formula  space group  case  theory  remark  result
zirconium nitride chloride  -  free-standing 2D crystal, in-plane uniaxial ε = -0.75%, ⊥ shortest lattice translation  GGA-PBEsol  -  electron affinity (EA) 4.7 eV
Pt4SeS7  -  free-standing 2D crystal, in-plane strain: +2%, biaxial  r²SCAN  -  calculated lowest direct bandgap 1.939 eV
trigonal Hg6SSe2Te3  P3m1  -  Stillinger-Weber (force field)  -  volume 30 A^3/atom
trigonal cadmium bismuth telluride Cd2Bi2Te5  P-3m1  +0.75% axial strain in the [1-100] direction  rev-vdW-DF2  doubtful  N(E) within ~0.2 eV of EF 0.092 states/eV per atom
trigonal MgBrI  P3m1  +0.8% axial strain in the [11-20] direction  PBE+D3(BJ)  -  frequency of the lowest Γ-point optical mode (negative values denote imaginary frequencies) 77.84 cm^-1
hexagonal MoSSe  P63mc  -0.8% axial strain in the [1-100] direction  GW (G₀W₀@PBE)  doubtful  calculated lowest direct bandgap 1.415 eV
orthorhombic vanadium tungsten silicide VWSi4  Cmmm  uniaxial strain ∥ [100]: +1%, transverse dimensions constant  GGA-PBEsol  -  N(E) within ~0.2 eV of EF 0.330 states/eV per atom; E(ε) − E(0) 1.767 meV per atom; uniaxial stress σ (positive in tension) 4.434 GPa
YLuCl6  C2  +1% uniaxial strain along [100]  PBE+D3(BJ)  -  volume 30 A^3/atom
rhombohedral Cd6Sb3As  R-3m  -  GGA-PBEsol  -  N(E) within ~0.2 eV of EF 0.324 states/eV per atom
tetragonal lanthanum palladium germanide LaPd2Ge2  I4/mmm  -  GGA-PBEsol  -  volume 19 A^3/atom
tetragonal strontium palladium germanide SrPd2Ge2  I4/mmm  -  SevenNet-0 (machine-learned potential)  -  E_f -0.7 eV/atom
SnGe  F-43m  -  PBE+SOC  -  N(E) within ~0.2 eV of EF 0.058 states/eV per atom
orthorhombic thallium cobalt titanium oxide TlCoTiO4  Pnma  -  r²SCAN  -  total magnetic moment per atom 0.0 μ_B/atom
tetragonal MoTaW2 intermetallic  P4/mmm  at the lattice parameters of TiTaW2  MS2  -  N(E) within ~0.2 eV of EF 0.366 states/eV per atom; ⟨vF⟩ 8.009 10⁵ m/s
NaLuS2  R-3m  +1.2% shear strain between [1-100] and [11-20]  PET-OMat-S (machine-learned potential)  -  frequency of the lowest Γ-point optical mode (negative values denote imaginary frequencies) 111.8 cm^-1
hexagonal niobium cobalt boride NbCoB  P-62m  -  GGA-PBEsol  -  E_f -0.6 eV/atom